Computed values

Compound; Case; Method; Remark; ω_max of H (harmonic) [cm^-1]; QTAIM charge of H [e]
V_O filled by one H in amorphous In-Ge-O, In:Ge = 5:1; charge state +1, H–In bond lengths 1.85, 2.13 and 2.27 Å, nearest H–O distance 2.65 Å; r²SCAN; "a learned potential made the glass; this method's wavenumbers just missed their lab check"; 1472; -0.48
amorphous indium tin oxide (In:Sn = 1:1 in atomic ratio) with interstitial hydrogen; in the -1 charge state, where hydrogen bonds to tin at 1.89 Å and indium at 2.11 and 2.44 Å and sits 2.38 Å from the nearest oxygen; r²SCAN; "a learned potential made the glass; this method's wavenumbers just missed their lab check"; 1302; -0.49
V_OH defect (one H inside an O vacancy) in a-In-Al-Zn-O with In:Al:Zn = 3:1:2; q = +1, H–Zn = 1.73 and 1.74 Å, nearest O at 2.82 Å from H; r²SCAN; "a learned potential made the glass; this method's wavenumbers just missed their lab check"; 1289; -0.46
H_i in a-In-Ga-Mg-O (In:Ga:Mg = 1:1:1); charge: -1, H–Ga bond: 1.67 Å, H–Mg bond: 2.15 Å, nearest O to H: 2.49 Å; r²SCAN; "a learned potential made the glass; this method's wavenumbers just missed their lab check"; 1534; -0.56